| crystal | symmetry | system | method | remark | result |
|---|---|---|---|---|---|
| Lu$_{6}$In$_{2}$N | Fm$\bar{3}$m, cubic | - | DFT-PBEsol | - | compression modulus 74 GPa |
| Fe6InSb | P4/mmm | +2.4% biaxial strain in the (001) plane | DFT-HSE06 | doubtful | total energy per atom referenced to zero strain 5.888 meV/atom; average of the two in-plane principal stresses (tension taken as positive) 2.301 GPa |
| Ag$_{2}$AlGaS$_{4}$ | I$\bar{4}$2m, tetragonal | - | MACE-MPA-0 (machine-learned potential) | without LO-TO splitting | highest Γ-point phonon frequency 409 cm^-1 |
| LaAu | Pm$\bar{3}$m, cubic | - | DFT-r2SCAN | - | density of states N(E) averaged over approximately E$_{F}$ ± 0.2 eV 0.792 states/eV per atom; average electron speed at the Fermi level 6.076 10⁵ m/s; shear modulus (VRH average) 19.40 GPa; aggregate Young's modulus Y (VRH) 53.42 GPa; ΔE (vs. Pnma phase) 61.84 meV/atom; ν$_{VRH}$ 0.377 |
| Ag$_{2}$Al | Cmmm, orthorhombic | -0.5% uniaxial strain along [010] | rMS-RPBEl | - | density of states N(E) averaged over approximately E$_{F}$ ± 0.2 eV 0.256 states/eV per atom |
| TaNb$_{2}$Mo$_{3}$ | I4/mmm, tetragonal | - | DFT-HSE06 | - | theoretical band gap 0.0 eV |
| SiGe$_{5}$O$_{12}$ | Cm, monoclinic | at 4.5 GPa | GW (G₀W₀@HSE06) | - | theoretical minimum vertical band gap 7.346 eV |
| VTe | Cmcm, orthorhombic | - | DFT-HSE06 | - | total magnetic moment per atom 0.0 μB per atom |
| B$_{6}$NP$_{4}$As | P3m1, trigonal | - | TM | - | theoretical minimum vertical band gap 0.258 eV |
| Y$_{4}$HfZr$_{3}$O$_{14}$ | R$\bar{3}$m, rhombohedral | - | SevenNet-0+D3(BJ) (machine-learned potential) | - | lowest zone-center optical phonon frequency (negative if imaginary) 20.20 cm^-1 |
| MnGeO$_{2}$ | Cmc2$_{1}$, orthorhombic | - | MS0 | - | total magnetic moment per atom 0.0 μB per atom |
| ordered Zn₀.₅Cd₀.₅KF₃ | P4/mmm | pressure: 3 GPa | mBEEF | - | theoretical band gap 4.1 eV |